SnNi4Sc (No. 216) | r²SCAN | average QTAIM atomic volume of Sc 10.1 Å3 | average QTAIM atomic volume of Ni 12.8 Å3 | average QTAIM atomic volume of Sn 18.5 Å3
Sc3Se (No. 63) | r²SCAN | average QTAIM atomic volume of Sc 19.1 Å3 | average QTAIM atomic volume of Se 27.9 Å3
BiIn7 (No. 225) | r²SCAN | average QTAIM atomic volume of In 26.7 Å3 | average QTAIM atomic volume of Bi 31.8 Å3
MnCu2I4 (No. 111) | r2SCAN+U+rVV10 | average QTAIM atomic volume of Cu 16.7 Å3 | average QTAIM atomic volume of Mn 16.3 Å3 | average QTAIM atomic volume of I 42.6 Å3